Computed values

compound  case  functional  remark  energetically favored charge state [e]
added molybdenum atom in amorphous SiO2 of normal density made by bond switching  Fermi level at the middle of the band gap  HSE06 on r2SCAN geometries  not checked against measurements; the glass is a bond-switching model  1